Calculated properties

Calculations on a vacant Ag site (Va_Ag) in AgCuO₂ [C2/m] with r²SCAN with HSE06 band edges yield a (0/-) defect level above the top of the valence band of 0.10 eV and a (0/-) defect level below the bottom of the conduction band of 0.79 eV. Calculations on substitutional Cr on the Ge site (Cr_Ge) in CaGe₄O₉ [C2] (4c (0.22, 0.29, 0.32)) with HSE06 yield a (2+/+) defect level above the top of the valence band of 1.50 eV, a (2+/+) defect level below the bottom of the conduction band of 3.66 eV, a (+/0) defect level above the top of the valence band of 2.07 eV, a (+/0) defect level below the bottom of the conduction band of 3.09 eV, a (0/-) defect level above the top of the valence band of 3.87 eV and a (0/-) defect level below the bottom of the conduction band of 1.30 eV. With HSE06, we obtain for Te vacancy in InSiTe3 [P-31m] (remark: further charges may be stable) a (2+/0) defect level above the top of the valence band of 0.32 eV and a (2+/0) defect level below the bottom of the conduction band of 0.63 eV. Calculations on substitutional N on the S site (N_S) in Mg₂CdS₃ [Fdd2] (at (0.0, 0.25, 0.37) on the 16b Wyckoff position) with r²SCAN with HSE06 band edges yield a (0/-) defect level above the top of the valence band of 1.06 eV and a (0/-) defect level below the bottom of the conduction band of 2.51 eV.